First-principles data

| Formula | Space group | Theory | Distance to the next valence band [eV] |
|---|---|---|---|
| Ba2LaC3O9F | No. 11 | DFT-r2SCAN | 0.18 |
| PtK2H4 | No. 136 | DFT-r2SCAN | 0.00 |
| TaBaH7 | No. 4 | DFT-r2SCAN | 1.73 |
| La2TaON3 | Immm | DFT-r2SCAN | 0.01 |
| PaHS2 | R3m | r2SCAN+rVV10 | 0.54 |
| UAc2Sr3P6 | No. 12 | r2SCAN+rVV10 | 0.16 |
| Ga2SbTe4 | P4/nnc | r2SCAN+rVV10 | 0.00 |
| SrRaCl4 | No. 123 | r2SCAN+rVV10 | 0.00 |